formula  symmetry  case  theory  result
4H-SiC  -  C-site O, 4H polytype, charge state 0, point group Cs  HSE06 at r2SCAN's lattice  average O–Si bond length over 2 bonds to the defect O 1.673 angstrom
diamond cubic Si  Fd-3m  interstitial N next to interstitial O, charge -1, Cs symmetry  PBEsol at r2SCAN's lattice  mean bond length d_O–Si from the defect O to its 2 nearest Si atoms (64-atom host supercell, 1×1×1 k-mesh) 1.661 angstrom; mean bond length d_N–Si from the defect N to its 3 nearest Si atoms (64-atom host supercell, 1×1×1 k-mesh) 1.745 angstrom